Computed values

[vdW-DF-cx] SnHg2STe2 (P3m1): volume = 32.0 Å³ per atom
[SG4] Ag7Cu (#225): volume = 16.1 Å³ per atom